{"formula": "niobium iridium germanide NbIrGe", "sg": "Pnma, No. 62", "xc": "r2SCAN", "ε2 at 3 eV excluding the intraband (Drude) term": 19, "ε2 at 5 eV excluding the intraband (Drude) term": 12}
{"formula": "Ti5Fe4Ir intermetallic", "sg": "P4/mmm, No. 123", "xc": "r2SCAN", "ε2 at 3 eV excluding the intraband (Drude) term": 20, "ε2 at 5 eV excluding the intraband (Drude) term": 10}
{"formula": "CoCu3Be4 intermetallic", "sg": "P4/mmm, No. 123", "xc": "r2SCAN", "ε2 at 0.5 eV excluding the intraband (Drude) term": 47, "ε2 at 0.75 eV excluding the intraband (Drude) term": 53, "ε2 at 1 eV excluding the intraband (Drude) term": 42, "ε2 at 1.25 eV excluding the intraband (Drude) term": 38, "ε2 at 1.5 eV excluding the intraband (Drude) term": 22, "ε2 at 2 eV excluding the intraband (Drude) term": 12}
{"formula": "Hf2TiCu intermetallic", "sg": "P4/mmm, No. 123", "xc": "r2SCAN", "ε2 at 3 eV excluding the intraband (Drude) term": 12, "ε2 at 5 eV excluding the intraband (Drude) term": 8.9}
{"formula": "CaPdAl11", "sg": "C2/m", "xc": "r2SCAN", "ε2 at 3 eV excluding the intraband (Drude) term": 12, "ε2 at 5 eV excluding the intraband (Drude) term": 3.7}
{"formula": "barium silver gold oxide Ba4AgAuO", "sg": "Cmcm, No. 63", "xc": "r2SCAN", "ε2 at 0.5 eV excluding the intraband (Drude) term": 39, "ε2 at 0.75 eV excluding the intraband (Drude) term": 33, "ε2 at 1 eV excluding the intraband (Drude) term": 23, "ε2 at 1.25 eV excluding the intraband (Drude) term": 10, "ε2 at 1.5 eV excluding the intraband (Drude) term": 7.1, "ε2 at 2 eV excluding the intraband (Drude) term": 5.7}
{"formula": "YPd9Ag2 intermetallic", "sg": "P4/mmm, No. 123", "xc": "r2SCAN", "ε2 at 3 eV excluding the intraband (Drude) term": 12, "ε2 at 5 eV excluding the intraband (Drude) term": 6.5}
{"formula": "lanthanum magnesium nickel antimonide La2MgNi3Sb4", "sg": "P-4m2, No. 115", "xc": "r2SCAN", "ε2 at 3 eV excluding the intraband (Drude) term": 12, "ε2 at 5 eV excluding the intraband (Drude) term": 11}
{"formula": "Ba4MgAg3 intermetallic", "sg": "Pmm2, No. 25", "xc": "r2SCAN", "ε2 at 3 eV excluding the intraband (Drude) term": 4.7, "ε2 at 5 eV excluding the intraband (Drude) term": 2.8}
{"formula": "TaFe9Al2 intermetallic", "sg": "P4/mmm, No. 123", "xc": "r2SCAN", "ε2 at 0.5 eV excluding the intraband (Drude) term": 60, "ε2 at 0.75 eV excluding the intraband (Drude) term": 56, "ε2 at 1 eV excluding the intraband (Drude) term": 45, "ε2 at 1.25 eV excluding the intraband (Drude) term": 44, "ε2 at 1.5 eV excluding the intraband (Drude) term": 41, "ε2 at 2 eV excluding the intraband (Drude) term": 31}
{"formula": "ordered Ba0.5Sr0.5Ga2", "sg": "P6/mmm, No. 191", "xc": "r2SCAN", "ε2 at 0.5 eV excluding the intraband (Drude) term": 21, "ε2 at 0.75 eV excluding the intraband (Drude) term": 20, "ε2 at 1 eV excluding the intraband (Drude) term": 17, "ε2 at 1.25 eV excluding the intraband (Drude) term": 20, "ε2 at 1.5 eV excluding the intraband (Drude) term": 22, "ε2 at 2 eV excluding the intraband (Drude) term": 8.0}
{"formula": "PbMnO3", "sg": "Pm-3m", "xc": "r²SCAN+U", "ε2 at 3 eV excluding the intraband (Drude) term": 1.5, "ε2 at 5 eV excluding the intraband (Drude) term": 6.0}